DFT results

hybrid DFT (HSE06) run on Zr₆GeBi₂ [P6̄2m], (101̄0) surface, film thickness 13.2 Å finished: density of states within about 0.2 eV of the Fermi energy = 0.585 states/eV per atom
BEEF-vdW run on IrNiCuAl [F-43m], (110) surface, 6.2 Å film finished: density of states within about 0.2 eV of the Fermi energy = 0.920 states/eV per atom
DFT-LDA run on BaIr [R3̄m], (112̄0) surface, film thickness 4.4 Å finished: density of states within about 0.2 eV of the Fermi energy = 0.578 states/eV per atom, largest on-site spin moment = 0.000 μ_B
DFT (r2SCAN) run on In₈GaBi₂ [Immm], (010) surface, film thickness 8.0 Å (remark: doubtful) finished: density of states within about 0.2 eV of the Fermi energy = 0.410 states/eV per atom
DFT-LDA run on MgSn2Sb2 [Cmc21] (remark: doubtful) finished: density of states within about 0.2 eV of the Fermi energy = 0.184 states/eV per atom
DFT (r2SCAN) run on V₃W₃N₄ [P4mm], (110) surface, film thickness 4.1 Å finished: density of states within about 0.2 eV of the Fermi energy = 0.526 states/eV per atom
TASK run on Ni₂HfGe₂ [I4/mmm] finished: density of states within about 0.2 eV of the Fermi energy = 0.486 states/eV per atom
hybrid DFT (HSE06) run on CaZn [R3̄m], (112̄0) surface, film thickness 8.7 Å finished: density of states within about 0.2 eV of the Fermi energy = 0.723 states/eV per atom
mBEEF run on CaLa [P4/nmm] finished: density of states within about 0.2 eV of the Fermi energy = 1.282 states/eV per atom
DFT (r2SCAN) run on Nb3MoRu2 [P4/mmm], (110) surface, 6.7 Å film (remark: doubtful) finished: density of states within about 0.2 eV of the Fermi energy = 0.920 states/eV per atom
r2SCAN+D3(BJ) run on HfTaS₂Se₂ [Cm] finished: density of states within about 0.2 eV of the Fermi energy = 0.347 states/eV per atom
DFT-LDA run on hexagonal VSi₂, (112̄0) surface, film thickness 9.8 Å finished: density of states within about 0.2 eV of the Fermi energy = 0.706 states/eV per atom